Simulation summary

amorphous InGaZnO4 of low density (4.75 g/cm³), O atom (bonded to 1 In, 1 Ga and 1 Zn at 1.83 to 2.17 Å), defect-free, quenched sample 7 by r2SCAN with semicore states (remark: such values missed their lab check; a learned potential made the glass) => ¹⁷O NMR quadrupolar coupling parameter C_Q 3.61 MHz